Computed values

Formula & System & Method & Remark & O 1s BE (vs. E_vac of the adsorbate-free surface, one-point calibration to experiment) [eV] & O 1s relative binding energy (substrate line set to zero) [eV] \\
\hline
α-cristobalite SiO2(101) with 2.4 OSiMe3 and 2.4 OH per nm² & O atom (in a molecule with no bond to the surface; bonded to H and C; accepting an H bond from O, donating an H bond to O) of intact adsorbed MeOH, coverage 0.61 per nm² & HSE06 ΔSCF on r2SCAN+rVV10 geometries & its lab check passed, but had no case like this; one of several forms of this termination & 537.80 & 0.57 \\